First-principles data

At the HSE level, the C_i defect in ordered Hf0.5Zr0.5O2 (space group Pc) (chemically ordered alloy, most stable configuration on the diffusion path) (remark: a rival form or path lies close; not checked against measurements) shows a charge-state +4 relaxation volume, Fermi level pinned to the valence band edge of 14.8 Å^3 and a relaxation volume for q = +4, E_F at the CBM of 21.8 Å^3.

At the r2SCAN + T-matrix and Boltzmann transport level, Bi substituting for Al in α-Al₂O₃ (neutral, 1e20 defects/cm³, averaged over directions) (remark: this method missed its lab check; may not be converged in the phonon mesh) shows a k_L (T = 200 K) of 35.3 W/(m·K), a k_L (T = 400 K) of 19.1 W/(m·K) and a k_L (T = 600 K) of 13.6 W/(m·K).

At the r2SCAN+rVV10 level, a shorted capacitor of polar (Pca21) HfO2 (001) between N-ended NbN(111) electrodes (8 cation planes thick, rock-salt NbN strained to fit the film, abrupt single-domain model, polarization counted from cubic fluorite, planes counted from the interface that the polarization points away from) (remark: not checked against measurements; an electrode reconstructed) shows a cation ⟨q_Bader⟩ in cation layer 1 of 2.62 e, a cation ⟨q_Bader⟩ in cation layer 2 of 2.65 e, a cation ⟨q_Bader⟩ in cation layer 3 of 2.65 e, a cation ⟨q_Bader⟩ in cation layer 4 of 2.65 e, a cation ⟨q_Bader⟩ in cation layer 5 of 2.65 e and a cation ⟨q_Bader⟩ in cation layer 6 of 2.66 e.

At the LAK on r2SCAN geometries level, an In atom (with a share of the trapped electrons; neighbours O at 2.11, 2.12, 2.17 and 2.20 Å; nearest metal Zn at 2.60 Å; 2.17 Å from the defect) at an O vacancy holding one H (charge -1; as H on metal; the missing O was bonded to 1 In, 1 Ga and 2 Zn; nearest metals Zn at 1.6 Å, In at 2.0 Å, In at 2.2 Å, Zn at 2.3 Å and Ga at 3.0 Å) in non-crystalline In–Ga–Zn oxide with [In]:[Ga]:[Zn] = 4:2:3 (remark: such values missed their lab check, which had only other elements; a learned potential made the glass; it may ionize in a larger cell; metals trap two of the electrons, and in HSE06 such forms are almost never as stable as charge +1) shows a ¹¹⁵In C_Q of -188 MHz and a η (EFG) of 0.28.